First-principles data

Formula	Space group	System	Functional	Result
Bi2O2S	No. 58	-	r2SCAN meta-GGA	atomic volume 18.1 Å3/atom
hafnium tantalum niobium carbide HfTaNbC2	No. 44	+2% biaxial (001) strain at constant perpendicular cell length	DFT-LDA	density of states within about 0.2 eV of the Fermi energy 0.331 states/eV per atom
Hf4RuCo	I422	-	HSE06 hybrid DFT	atomic volume 18.9 Å3/atom
La2CuPS5	Ima2	-	DFT (PBEsol)	reciprocal of the direction-averaged inverse hole effective mass 0.814 m₀; GH 32.47 GPa; Hill-averaged Young's modulus 84.20 GPa; Poisson's ratio (Hill) 0.297; vL (polycrystal) 4.753 km s⁻¹